Simulation summary

Calculations on K6NpB48 [Pm-3m] with r²SCAN yield a mass density of 2.80 g/cm³, a ΔE vs. competing phases of 49 meV atom⁻¹, a cohesive energy of the solid of 5.67 eV/atom and an electronic density of states at the Fermi level N(EF) of 0.16 per eV per atom. With r²SCAN, we obtain for Ba2CePtO6 [Fm-3m] a mass density of 7.81 g/cm³, a ΔE vs. competing phases of -56 meV atom⁻¹ and a cohesive energy of the solid of 5.72 eV/atom. Calculations on BiCoNbO5 [Pbam] with r²SCAN+U yield a mass density of 6.94 g/cm³. Calculations on Ag2HgGeSe3S [Cm] with r²SCAN+rVV10 yield a mass density of 6.31 g/cm³, a ΔE vs. competing phases of 24 meV atom⁻¹ and a cohesive energy of the solid of 3.02 eV/atom. With r²SCAN, we obtain for Sc2HfTi6 [P6/mmm] a mass density of 5.33 g/cm³, a ΔE vs. competing phases of 38 meV atom⁻¹, a cohesive energy of the solid of 4.69 eV/atom and an electronic density of states at the Fermi level N(EF) of 0.66 per eV per atom. With r²SCAN, we obtain for AgAu2Ge2Si3P6 [I-42m] a mass density of 5.78 g/cm³, a ΔE vs. competing phases of 18 meV atom⁻¹ and a cohesive energy of the solid of 3.86 eV/atom. With r²SCAN, we obtain for Li5Zn2Ni3In5O15 [Cmcm] a mass density of 6.16 g/cm³, a ΔE vs. competing phases of 24 meV atom⁻¹ and a cohesive energy of the solid of 4.37 eV/atom. Calculations on Y12Cu5Sn [Immm] with r²SCAN yield a mass density of 5.34 g/cm³, a ΔE vs. competing phases of 18 meV atom⁻¹, a cohesive energy of the solid of 4.26 eV/atom and an electronic density of states at the Fermi level N(EF) of 0.79 per eV per atom. Calculations on CuCdAlTe3 [Cm] with r²SCAN+rVV10 yield a mass density of 5.52 g/cm³, a ΔE vs. competing phases of 16 meV atom⁻¹ and a cohesive energy of the solid of 3.21 eV/atom. Calculations on LTT La2NiO4 with r²SCAN+U yield a mass density of 6.95 g/cm³. As measured, La2NiO4 (Fmmm) has a density of 7.02 g/cm³ (powder, 298 K, from literature cell parameters, X-ray density). With r²SCAN+rVV10, we obtain for ThB2C [R-3m] a mass density of 8.93 g/cm³, a ΔE vs. competing phases of -9 meV atom⁻¹, a cohesive energy of the solid of 7.24 eV/atom and an electronic density of states at the Fermi level N(EF) of 0.17 per eV per atom. With r²SCAN, we obtain for AgCuB2Se4 [I-4] a mass density of 5.85 g/cm³, a ΔE vs. competing phases of 76 meV atom⁻¹ and a cohesive energy of the solid of 3.79 eV/atom.